Simulation summary

## AlN (aluminum nitride) (space group P63mc, no. 186), wurtzite-type, compressed along [0001] with transverse and shear stresses relaxed to zero
r²SCAN results
compressive true stress σ_true at 9% compressive strain: 18.1 GPa
compressive true stress σ_true at 9.5% compressive strain: 17.9 GPa
compressive true stress σ_true at 10% compressive strain: 17.4 GPa

## vapor-phase AlCl2(OH) splitting into neutral AlCl2 and OH fragments
ωB97M-V//ωB97X-D3(BJ) results
remark: not checked against measurements
bond dissociation energy at 0 K: 5.46 eV

## uncovered (0001) face of ruthenium, O atom (in C5O5W; bonded to C, and to Ru of the surface; O-C 1.25 Å, O-surface Ru 2.16 Å) of reacted W(CO)6 (split into C5O5W (on Ru) and CO (on Ru)), θ = 0.99 nm⁻²
RPBE ΔSCF on r2SCAN+rVV10 geometries results
remark: its lab check passed, but had no case like this; other products may be lower
O 1s XPS peak position on a Fermi-referenced binding-energy scale calibrated with one measured line: 530.63 eV

## bare (100) face of TiN, intact adsorbed tricarbonyl(2,3-dimethylbutadiene)ruthenium, θ = 0.86 nm⁻²
r2SCAN on r2SCAN+rVV10 geometries results
electron work function (EWF) with adsorbate: 3.24 eV

## *AlH3 + *NiCl2 → *AlH3Cl + *NiCl on the mixed Al/Ni-terminated NiAl(110) surface
rev-vdW-DF2 results
remark: this method puts whole depositions too far uphill
ΔrE for separately adsorbed species: -0.43 eV

## aq. reaction producing CH3COOH + SiF(OH)3 from CH3C(O)OOH + SiHF(OH)2, undissociated solutes at 1 mol L⁻¹ in pure water, no explicit solvent molecules
ωB97M-V/SMD//B3LYP-D4 results
remark: checked against only a few measurements
Gibbs free energy of reaction at 25 °C: -447.6 kJ mol⁻¹
change in electronic energy on reaction: -455.6 kJ mol⁻¹

## gas-phase reaction CH3N(CH3)CHCHN(CH3)CH3 → CH3N(CH3)CCH + HN(CH3)2
ωB97M(2)//PBE0-D3(BJ) results
remark: not checked against measurements
molar reaction enthalpy at 298 K: 154.8 kJ mol⁻¹

## sapphire (alumina), H replacing O (H_O), defect charge of +1
r²SCAN results
on-site IFC of H (softest axis): 3.5 eV/Å²
intermediate principal on-site spring constant k_mid of hydrogen: 4.7 eV/Å²
on-site force constant of H along the stiffest direction: 6.0 eV/Å²

## polar o-ZrO2 with 3.12% of the cations replaced by Ba and 1.56% of the O sites left vacant as compensation, (001) epitaxial film, biaxial strain of -2%, alloy modelled by one Zr31BaO63 SQS, spatially uniform switching by oxygen transit through the metal planes, via Pbcm
HSE06 on r2SCAN+rVV10 geometries results
remark: not checked against measurements
polarization switching barrier: 135.0 meV per formula unit

## clean (110) facet of W, reaction IiPr → C9H15N2* + H* (by C-H scission; IiPr = 1,3-diisopropylimidazol-2-ylidene), 1.13 nm² slab cell, gas phase at 10 Pa
transition-state theory on optB88-vdW//r2SCAN+rVV10 results
remark: r2SCAN+rVV10 missed its lab check on sticking probabilities; assumes that the H is carried off
log10 of the site-normalised net rate (s⁻¹) at 150 °C, parallel reactions not considered: 4.3
log10 of the site-normalised net rate (s⁻¹) at 250 °C, parallel reactions not considered: 4.3
log10 of the site-normalised net rate (s⁻¹) at 350 °C, parallel reactions not considered: 4.2
log10 of the site-normalised net rate (s⁻¹) at 450 °C, parallel reactions not considered: 4.2

## AlCl2⁻ formation from gaseous AlCl2(OH2) by electron-induced dipolar dissociation with loss of H2O⁺
B2GP-PLYP-D3(BJ)//ωB97X-D3(BJ) results
remark: not checked against measurements
thermochemical onset at 0 K: 11.02 eV

## the gas-phase addition Ta((CH3)3CN)(N(CH3)2)3 + NH3 → Ta((CH3)3CNH)(N(CH3)2)3(NH2)
ωB97X-D3(BJ) results
ΔrS(298 K, 1 bar): -158.5 J/(mol K)
vibrational zero-point term in ΔrH: 10.3 kJ mol⁻¹